Simulation summary

| compound | symmetry | theory | result |
|---|---|---|---|
| arsenic | #221 | DFT (r2SCAN) | n(As 4s) per atom summed over filled states 1.8; band center ε_4s − EF of occupied As states -10.88 eV; n(As 4p) per atom summed over filled states 3.2; band center ε_4p − EF of occupied As states -3.92 eV |
| U2CrNa2Se6 | #12 | r²SCAN+rVV10 | magnetization 0.32 T; spin polarization at EF 100 % |
| Sn2GaBa | #11 | DFT (r2SCAN) | average volume per atom 30 Å^3/atom |
| LaPdPtAl | R3m | DFT (r2SCAN) | resistivity × MFP, worst axis 16.8 ×10⁻¹⁶ Ω m² |
| AgMn3Cr8S16 | R3m | DFT (r2SCAN) | resistivity × MFP, worst axis 151 ×10⁻¹⁶ Ω m²; charge-current spin polarization Pj 100 % |
| RhBa8P3Br4 | #166 | r²SCAN with spin–orbit coupling | spin splitting ΔEVB 0.00 meV; valence-band spin-splitting constant 0.00 eV Å; conduction-band spin splitting Δc 0.00 meV; coefficient α of the linear-in-k spin splitting in the conduction band 0.00 eV Å |
| InMg2La3 | #123 | DFT (r2SCAN) | resistivity × MFP, worst axis 21.5 ×10⁻¹⁶ Ω m²; charge-current spin polarization Pj -5 % |
| HgBiI | #12 | hybrid DFT (HSE06) | calculated direct band gap 0.92 eV; calculated fundamental gap including spin–orbit effects 0.10 eV; calculated direct band gap with SOC 0.10 eV |